Co (0001), bare, reaction HfCl4 → HfCl3* + Cl* at a full inhibitor layer of butylphosphonic acid (bound by BuPO3H2 → PC4H10O3* + ½ H2; 5.4 per nm²), less one molecule per cell,, 1.47 nm² cell by optB88-vdW//r2SCAN+rVV10 (remark: not checked against measurements; the inhibitors move aside, over an unknown barrier) → reaction energy (from the separated reactants to the adsorbed products) -0.65 eV